Calculated properties

Formula & Symmetry & Method & Formation energy [eV/atom] \\
\hline
Ta$_{6}$Sn$_{3}$C$_{4}$ & P$\bar{6}$m2 & r2SCAN & -0.4 \\
CaAl$_{2}$SiC$_{3}$ & P6$_{3}$mc & r2SCAN & -0.2 \\
Sc$_{7}$Hg$_{4}$B$_{12}$ & P$\bar{6}$m2 & r2SCAN & -0.7 \\
KMg$_{6}$AlGe$_{3}$O$_{13}$(OH)F & P1 & r2SCAN & -2.6 \\
Zn$_{2}$Al & P$\bar{3}$m1 & r2SCAN+rVV10 & 0.0 \\
MnCoB$_{2}$ & Amm2 & r2SCAN & -0.3 \\
Ta3Ni4Si2 & Cmcm & r2SCAN & -0.6 \\
NaAgAl$_{2}$F$_{8}$ & P2$_{1}$/m & HSE06 & -3.2 \\
lithium ditungstate & P$\bar{1}$ & r2SCAN & -2.4 \\
Al$_{2}$PI$_{2}$Cl & I$\bar{4}$2d & r2SCAN & -0.9 \\
CsPt$_{4}$Al$_{4}$ & I422 & r2SCAN & -0.7 \\
HfCu$_{6}$Ga$_{6}$ & Immm & r2SCAN & -0.2 \\
Li$_{2}$MgSiS$_{4}$ & Pmn2$_{1}$ & r2SCAN & -1.3 \\
Y$_{8}$HfN$_{11}$ & Cmm2 & r2SCAN & -1.7 \\
Na8Sn4O11 & P1 & r2SCAN & -1.8 \\
cubic Cs3Sb & Fm-3m & HSE06+D3 & -0.5 \\